| compound | symmetry | case | functional | remark | result |
|---|---|---|---|---|---|
| WTe2 (tungsten telluride) | - | Te-site Se in a sheet, 1 in 24 | DFT-PBE | - | conduction band minimum below the vacuum level 3.43 eV |
| orthorhombic As2 Ga3 In1 P2 | Pmm2, No. 25 | under +1% of biaxial strain in the (001) plane ({001} on the underlying tetragonal axes) | DFT-PBEsol | - | cell length a 4.026 Å; b lattice parameter 4.038 Å; c-axis length 11.24 Å |
| orthorhombic Mo1 N2 W1(100) surface | Imm2, No. 44 | 7.2 Å film | DFT-PBE | - | E_surf 1.85 J/m2 |
| orthorhombic La1 Lu1 Te6 | Amm2, No. 38 | 2D sheet, 1 layer | PBE+D3(BJ) | doubtful | cleavage energy 0.45 J/m2 |
| tetragonal Ge2 In1 Nb1 O8 | I-4m2, No. 119 | - | DFT (LDA) | - | calculated band gap 3.11 eV |
| orthorhombic Ge1 O4 Sn1 | Cmmm, No. 65 | neutral Ge vacancy defect, 24-atom cell | DFT (LDA) | - | average outward relaxation of the first-neighbor shell around the defect 0.133 Å; largest displacement of a host atom 0.232 Å |
| monoclinic Co1 Cu4 | C2/m, No. 12 | - | DFT-PBEsol | - | formation energy from the elements 0.10 eV per atom |
| CoAgCu | P21/m | - | DFT-PBE | - | cell length a 4.748 Å; b lattice parameter 2.692 Å; c-axis length 6.474 Å; crystallographic density Dx 9.246 g/cm^3; mean NN distance 2.521 Å; angle between the a and c axes of the conventional cell 90.30 ° |
| orthorhombic Au1 Rb1 S1(100) surface | Cmcm, No. 63 | 13.2 Å film | SevenNet-l3i5 (machine-learned potential) | - | E_surf 0.12 J/m2 |
| orthorhombic S4 Se1 Zn5(100) surface | Imm2, No. 44 | 5.7 Å film | PET-MAD-S 1.6 (machine-learned potential) | - | E_surf 0.55 J/m2 |
| rhombohedral As1 Ga5 N2 P2 | R3m, No. 160 | neutral H at an interstitial site, 40-atom cell, from the pure elements | DFT (LDA) | - | defect formation energy -0.02 eV |
| Ca2CuO3 | Immm | (010) surface, 3.8 Å film | DFT-PBEsol | - | vacuum work function 4.05 eV |
| trigonal Be1 S3 Se1 Zn3(11-20) surface | P3m1, No. 156 | 9.4 Å film | PBE+D3(BJ) | - | calculated band gap 2.57 eV |
| monoclinic Fe5 Ni2(100) surface | C2/m, No. 12 | 12.2 Å film | DFT-PBEsol | - | vacuum work function 4.74 eV |
| monoclinic Nb1 O5 Ta1 | Pm, No. 6 | Nb-site Mo, 1 in 4 | TPSS | doubtful: the moment doesn't fit the electron count, so bands are partly filled on this k-mesh | total spin moment per cell 0.778 μB; highest spin moment of any atom 0.616 μB |
| tetragonal LaAlO3 (LAO) | I4/mcm, No. 140 | (100) slab, 5.4 Å film | DFT-PBE | - | mean NN distance 1.958 Å; extent of the slab's atomic coordinates along the surface normal 4.624 Å; minimum nearest-neighbour distance 1.819 Å |
| HfTaNbC3 | Imm2 | (010) surface, 4.5 Å film | rev-vdW-DF2 | doubtful: it includes the strain energy of another functional's geometry | E_surf 2.16 J/m2 |
| orthorhombic ZrSi2 (zirconium disilicide) | Cmcm, No. 63 | (001) slab, 7.3 Å film | DFT-PBEsol | - | E_surf 1.75 J/m2 |
| orthorhombic PtGe2 (platinum digermanide) | Pnnm, No. 58 | - | optB88-vdW | - | electronic density of states near the Fermi level (within about 0.2 eV) 0.456 states/eV per atom |
| orthorhombic Nb1 Ta1(010) surface | Cmmm, No. 65 | 18.6 Å film | DFT-PBE | - | vacuum work function 4.79 eV |
| antifluorite sodium selenide(110) surface | - | 4.8 Å film | DFT-PBEsol | - | conduction band minimum below the vacuum level 2.23 eV |
| cubic Al1 Mo6 Pt1 | Pm-3, No. 200 | Al-site In, 1 in 4 | DFT-PBEsol | - | substitution energy E_sub 1.56 eV |
| In7Te10 | R32 | I substituting for Te (site 2 of 5), 1 in 20 | DFT-PBEsol | - | cell length a 14.77 Å; c-axis length 19.11 Å; ⟨d⟩ from the doped site to its 2 NNs 2.877 Å; volume change per atom 0.057 % |
| CuGaSSe | P3m1 | - | DFT-PBEsol | - | cell length a 3.867 Å; c-axis length 6.321 Å |